{"formula": "SrB2Se6", "sg": "Cmc2_1", "xc": "r2SCAN meta-GGA", "Fröhlich α for holes": 2.8, "Fröhlich α for electrons": 1.9}
{"formula": "CdSO4", "sg": "Cmcm", "xc": "r2SCAN meta-GGA", "Fröhlich α for holes": 6.2, "Fröhlich α for electrons": 3.2}
{"formula": "IrSiS", "sg": "P2_1/c", "xc": "r2SCAN meta-GGA", "Fröhlich α for holes": 0.18, "Fröhlich α for electrons": 0.32}
{"formula": "ordered MgSn0.5Ge0.5P2", "sg": "I-4", "xc": "r2SCAN meta-GGA", "Fröhlich α for holes": 0.34, "Fröhlich α for electrons": 0.33}
{"formula": "chalcopyrite CuGaS2", "sg": "I-42d", "xc": "r2SCAN meta-GGA", "Fröhlich α for holes": 0.49, "Fröhlich α for electrons": 0.25}
{"formula": "GeO", "sg": "Pca2_1", "xc": "r2SCAN meta-GGA", "Fröhlich α for holes": 1.5, "Fröhlich α for electrons": 1.3}
{"formula": "RhScZnO4", "sg": "Imma", "xc": "r2SCAN meta-GGA", "Fröhlich α for holes": 2.3, "Fröhlich α for electrons": 1.3}
{"formula": "Cd3ZnTe4", "sg": "P-43m", "xc": "r2SCAN meta-GGA", "Fröhlich α for holes": 0.69, "Fröhlich α for electrons": 0.29}
{"formula": "YBiP2O8", "sg": "I-4m2", "xc": "r2SCAN meta-GGA", "Fröhlich α for holes": 3.5, "Fröhlich α for electrons": 3.5}
{"formula": "SrBa5O6", "sg": "C2/m", "xc": "r2SCAN meta-GGA", "Fröhlich α for holes": 5.1, "Fröhlich α for electrons": 2.9}
{"formula": "β-Zr2N2S", "xc": "r2SCAN meta-GGA", "Fröhlich α for holes": 0.71, "Fröhlich α for electrons": 0.68}
{"formula": "ordered Mg0.25Zn0.75Se", "sg": "P-43m", "xc": "r2SCAN meta-GGA", "Fröhlich α for holes": 1.1, "Fröhlich α for electrons": 0.47}
{"formula": "β-PbO", "sg": "Pbcm", "xc": "r2SCAN meta-GGA", "Fröhlich α for holes": 6.1, "Fröhlich α for electrons": 1.3}
{"formula": "AgIn5Te4Se4", "sg": "P-42m", "xc": "r2SCAN meta-GGA", "remark": "By 300 K the gap moves by over half of itself, which is too much for a theory of second order", "Fröhlich α for holes": 1.1, "Fröhlich α for electrons": 0.31}
{"formula": "MgSr2Ge2O7", "sg": "P-42_1m", "xc": "r2SCAN meta-GGA", "Fröhlich α for electrons": 2.6}
{"formula": "Zr3O3N2", "sg": "Cmcm", "xc": "r2SCAN meta-GGA", "Fröhlich α for holes": 1.9, "Fröhlich α for electrons": 1.9}
{"formula": "InGe2TaO8", "sg": "I-4m2", "xc": "r2SCAN meta-GGA", "Fröhlich α for holes": 4.6, "Fröhlich α for electrons": 1.4}
{"formula": "ordered Mg0.25Hg0.5Cd0.25S", "sg": "I-42m", "xc": "r2SCAN meta-GGA", "Fröhlich α for holes": 1.8, "Fröhlich α for electrons": 0.83}
{"formula": "BiRuS", "sg": "P21/c", "xc": "r2SCAN meta-GGA", "Fröhlich α for holes": 0.23, "Fröhlich α for electrons": 0.22}
{"formula": "hexagonal InGaO3", "sg": "P63/mmc", "xc": "r2SCAN meta-GGA", "Fröhlich α for holes": 3.3, "Fröhlich α for electrons": 1.0}
{"formula": "rhombohedral YOF", "sg": "R-3m", "xc": "r2SCAN meta-GGA", "Fröhlich α for holes": 6.7, "Fröhlich α for electrons": 4.6}
{"formula": "orthorhombic ZnCu2SiSe4", "xc": "r2SCAN meta-GGA", "Fröhlich α for holes": 0.46, "Fröhlich α for electrons": 0.21}
{"formula": "SbB3O6", "sg": "C2", "xc": "r2SCAN meta-GGA", "Fröhlich α for holes": 5.2, "Fröhlich α for electrons": 2.7}
{"formula": "X1 phase Y2SiO5", "xc": "r2SCAN meta-GGA", "Fröhlich α for holes": 6.6, "Fröhlich α for electrons": 3.5}